{"formula": "In2Al3P2As3", "sg": "Cm", "case": "neutral Al-on-P antisite (next to 4 Al), 30-atom cell", "xc": "mBEEF", "remark": "doubtful", "total spin magnetic moment of the cell [μB]": 0.499, "maximum local spin moment [μB]": 0.039}
{"formula": "InGaZnO4 (indium gallium zinc oxide)", "sg": "R3m", "case": "Fe replacing Zn (Fe_Zn), 1 out of 4", "xc": "r2SCAN meta-GGA", "remark": "doubtful: the moment doesn't fit the electron count, so bands are partly filled on this k-mesh", "total spin magnetic moment of the cell [μB]": 4.469, "maximum local spin moment [μB]": 3.690}